At the DFT (PBEsol) level, Br1 Cs2 F6 Fe1 (I4/mmm, no. 139) (spin-unpolarized) shows an energy difference E − E(FM start) of 1286 meV per Fe atom.

At the r2SCAN-L level, Fe6BP2 (P-62m) (no spin) (remark: doubtful: it includes the strain energy of another functional's geometry) shows an energy difference E − E(FM start) of 307.9 meV per Fe atom.